Computed values

When the SrCa3N2F2 (10-116) surface in No. 166 is calculated with DD-RSH-CAM, as a correction to r2SCAN, the electron affinity χ calculated with DD-RSH-CAM is 0.00 eV and the IP (DD-RSH-CAM, most stable surface) is 3.75 eV.
We ran DD-RSH-CAM, as a correction to r2SCAN on the Zn3TeS2 (010) surface in No. 9 and found that its electron affinity χ calculated with DD-RSH-CAM is 3.43 eV and its IP (DD-RSH-CAM, most stable surface) is 6.44 eV.